First-principles data

r2SCAN on HSE06 geometries gives Nb replacing Si (Nb_{Si}) in β-Si3N4 (P63/m) (charge -1, spin 1, about Cs symmetry, nucleus: N with 2 Si at 1.69 Å and 1 Nb at 2.13 Å, 2.13 Å from the atom with the most spin) a quadrupole coupling eQVzz/h of ¹⁴N of -1.45 MHz and a net spin on the atom (in its Voronoi cell) of 0.067 electrons. DD-PBE0 on HSE06 geometries predicts that the Ti-Mg pair (Ti_{Si}–Mg_{Si}) in 4H-SiC (P63mc) (4H polytype, charge -1, spin 1/2, on the quasi-cubic site of Si and the quasi-cubic site of Si, about C1 symmetry, nucleus: C with 3 Si at 1.81 to 1.82 Å and 1 Mg at 2.07 Å, 3.47 Å from the atom with the most spin) has an isotropic ¹³C hyperfine coupling a of 3.21 MHz, an axial ¹³C hyperfine coupling b (A∥ = a + 2b) of 4.15 MHz and a net spin on the atom (in its Voronoi cell) of 0.038 electrons. rev-vdW-DF2 on r2SCAN+rVV10 geometries predicts that the reaction Si-OH + HBr → Si-Br + H2O of one molecule with one Si-OH bond in a-SiO2 (1 OH per 6 Si, Si36O75H6 supercell) (lowest located in a site search for this bond type) (remark: the same calculation in r2SCAN+rVV10 missed its lab check on reaction energies; the glass is a bond-switching model) has a reaction energy (from the free gas and the empty glass, with the by-product removed to the gas, negative if favourable) of 0.12 eV. optB88-vdW//rev-vdW-DF2 predicts that the reaction MoOCl4* → MoOCl3* + Cl* on Mo(321) precovered with 5.4 Si per nm² (1.11 nm² cell) (remark: the same calculation in rev-vdW-DF2 missed its lab check on clean surfaces' barriers; it may split as it lands; further bonds break past the saddle) has an activation barrier from the adsorbed reactant of 0.17 eV.